DFT results

When dimethylbis(methylcyclopentadienyl)hafnium adsorbed on a full inhibitor layer of bis(dimethylamino)dimethylsilane (bound by SiMe2(NMe2)2 + H* → SiC4H12N* + C2H7N; 2.1 per nm²) on a-SiO2 (4.1 OH/nm²) (1.45 nm² supercell) is calculated with transition-state theory on rev-vdW-DF2//r2SCAN+rVV10 (remark: not checked against measurements; one patch of a glass that a learned potential made; the slab has a lower form; with estimated vibrations), the Arrhenius parameter Ea of molecular desorption at 250 °C is 0.71 eV, the log10 k_des (k_des in s⁻¹) for desorption of the intact molecule at 150 °C is 9.9, the log10 k_des (k_des in s⁻¹) for desorption of the intact molecule at 250 °C is 11.5 and the log10 k_des (k_des in s⁻¹) for desorption of the intact molecule at 350 °C is 12.6.